Calculated properties

Ge$_2$TiSiO$_8$ (space group Pmmm) by TPSS → electron effective mass m* 0.88 m_e
lithium borocarbide (space group P6$_3$/mmc) by LDA → electron effective mass m* 0.18 m_e
C$_{34}$H$_{16}$ (space group P2$_1$/c), -2.25% (001) biaxial strain by SCAN+rVV10 → electron effective mass m* 1.24 m_e
K$_2$In$_2$S$_3$Te (space group C2) by AM05 → electron effective mass m* 0.34 m_e
Rb$_2$SnH$_5$F (space group I4mm), [100] axis strained uniaxially by +1.5% by GGA-PBEsol → electron effective mass m* 0.51 m_e
NaNCO (space group R3m), -1.2% (0001) biaxial strain by TASK → electron effective mass m* 0.66 m_e
Nb$_2$Co$_2$GaAs (space group I-42d), with the lattice vectors of Nb$_2$Co$_2$GaSb by GGA-PBEsol (remark: doubtful) → electron effective mass m* 0.51 m_e
KIBr2 (space group P63/mmc) by r²SCAN → electron effective mass m* 0.72 m_e
TiSn$_3$S$_7$Se (space group R3m) by GGA-PBEsol → electron effective mass m* 0.63 m_e
RaAs$_2$O$_6$ (space group P-31m), uniaxially strained by +2.4% along [1-100], zero transverse strain by HSE → electron effective mass m* 0.40 m_e
Ag2MgGeS4 (space group I-42m) by TASK → electron effective mass m* 0.24 m_e
C$_{22}$Br$_{14}$ (space group C2/m) by PBEsol+D3(BJ) → electron effective mass m* 1.34 m_e
C$_7$H$_8$N$_4$Te (space group P2$_1$), -3% (010) biaxial strain by mBEEF (remark: doubtful) → electron effective mass m* 4.90 m_e
CsSnI$_2$Br perovskite (space group P4/mmm) by r2SCAN+rVV10 → electron effective mass m* 0.09 m_e
Al$_3$GaS$_4$F$_4$ (space group P3m1) by GAM → electron effective mass m* 0.40 m_e
pavonite (AgBi$_3$S$_5$) by r²SCAN → electron effective mass m* 0.32 m_e
Sr$_3$In$_2$O$_6$ (space group I4/mmm), +0.75% (001) biaxial strain by r²SCAN → electron effective mass m* 0.33 m_e
ordered Al$_{0.5}$Ga$_{0.5}$N (space group P3m1) by GGA-PBEsol → electron effective mass m* 0.23 m_e
LiHfPtGa (space group F-43m) by HSE12s → electron effective mass m* 1.31 m_e
SrMgYTaO$_6$ (space group F-43m) by vdW-DF-cx → electron effective mass m* 1.06 m_e
SiH$_3$F$_2$NOS (space group P-1), P = 0.5 GPa by HSE06+D3 → electron effective mass m* 0.80 m_e
SnZnSSe (space group P3m1), +2% (0001) biaxial strain by TASK → electron effective mass m* 0.55 m_e
Tl$_2$GeSe$_3$ (space group P-1), +0.75% (001) biaxial strain by GGA-PBEsol → electron effective mass m* 0.49 m_e
P$_3$Cl$_{14}$Br (space group I4/m) by r²SCAN → electron effective mass m* 0.83 m_e
Sr$_2$Ca$_2$Sb$_2$Te (space group I4/mmm) by rSCAN (remark: doubtful) → electron effective mass m* 0.13 m_e
Mg$_7$Se$_5$Te$_2$ (space group R3m), [11-20] axis strained uniaxially by -1% by r²SCAN → electron effective mass m* 0.22 m_e
9R-barium germanate (space group R-3m) by TASK → electron effective mass m* 0.38 m_e
SrLuF5 (space group Immm) by r²SCAN → electron effective mass m* 0.61 m_e
GaNBr (space group C2/m) by MVS → electron effective mass m* 0.56 m_e
ordered Sn$_{0.125}$Si$_{0.875}$C (space group R3m), (0001)-plane biaxial strain: +2%, cell clamped out of plane by r²SCAN → electron effective mass m* 0.55 m_e
Ba$_2$SrTi$_3$O$_9$ (space group Amm2), -3% (010) biaxial strain by GGA-PBEsol → electron effective mass m* 0.79 m_e
Mg$_6$SeS$_2$Te$_3$ (space group P31m), (0001)-plane biaxial strain: +1%, cell clamped out of plane by r²SCAN → electron effective mass m* 0.25 m_e